Compound & Symmetry & System & Functional & Remark & Result \\
\hline
Ta-Pd compound Ta₃Pd & No. 65 & (100) surface, 8.6-Å-thick slab & PBEsol & - & surface energy 2.83 J m-2 \\
Ba-Pt-Ni compound Ba₂PtNi & No. 160 & - & optPBE-vdW & doubtful: it includes the strain energy of another functional's geometry & formation energy from the elements -0.47 eV/atom \\
V2MoWO10 & P-4 & - & PBEsol & - & formation energy from the elements -2.20 eV/atom \\
Ga₈As₃Sb₅ & No. 6 & neutral Sb vacancy (site 1 of 5), relative to the pure elements, supercell of 32 atoms & r2SCAN & doubtful: a label or description may not fit the structure that was computed & formation enthalpy 2.82 eV \\
Au-Sn-Bi compound Au₃Sn₂Bi & No. 11 & - & PBEsol & - & V/N 23.3 A^3/atom \\
RbNiBr₃ (rubidium nickel bromide) & No. 194 & (10-10) surface, 12.5-Å-thick slab & HSE06 & not the ground state & average nearest-neighbor distance ⟨dNN⟩ 2.763 Å; slab thickness between the outermost nuclei 10.51 Å; minimum nearest-neighbour distance 2.534 Å \\
HfZrTi₂N₄ (hafnium zirconium titanium nitride) & No. 99 & - & MS-B86bl & doubtful: it includes the strain energy of another functional's geometry & formation energy from the elements -1.61 eV/atom \\
hematite (Fe₂O₃) & - & (11-20) surface, 4.7-Å-thick slab & HSEsol & - & maximum spin magnetic moment on a single atom 3.829 μB \\
Ca-Pt-Ni compound Ca₂PtNi₃ & No. 166 & - & HISS & - & near-Fermi-level density of states (DOS, window half-width ≈ 0.4 eV) 0.331 states/eV per atom \\
Sc5Co & C2/m & (100) surface, 10.1 Å film & r2SCAN+rVV10 & - & vacuum work function 3.26 eV \\
YInSe2 & R-3m & - & r2SCAN & - & V/N 28.6 A^3/atom \\
Hf₆TiN₇ (hafnium titanium nitride) & No. 166 & substitutional Zr impurity at the Hf site (site 1 of 3), Zr doping level: 16.7% & r2SCAN+SOC & - & near-Fermi-level density of states (DOS, window half-width ≈ 0.4 eV) 0.316 states/eV per atom \\
CuIn6Sb2 & P-62m & - & PBEsol & - & formation energy from the elements 0.03 eV/atom \\
Pt-Ni compound PtNi₆ & No. 166 & (11-20) surface, 3.8-Å-thick slab & PBEsol & - & magnetization M 0.72 Bohr magnetons per atom \\
La-Pd-Cu-Al compound La₂PdCu₃Al₄ & No. 115 & substitutional Si impurity at the Al site (site 1 of 3), 1 out of 16 & r2SCAN+SOC & - & near-Fermi-level density of states (DOS, window half-width ≈ 0.4 eV) 0.589 states/eV per atom \\
Ir-Cu compound IrCu₃ & No. 194 & neutral Ir vacancy, 24-site supercell & r2SCAN+SOC & - & near-Fermi-level density of states (DOS, window half-width ≈ 0.4 eV) 0.778 states/eV per atom \\